| Compound | Symmetry | Case | Method | Mean atomic volume [Å³ per atom] |
|---|---|---|---|---|
| Ta$_5$Mn$_4$Ni | P4/mmm, #123 | at a pressure of 16 GPa | DFT (PBEsol) | 13 |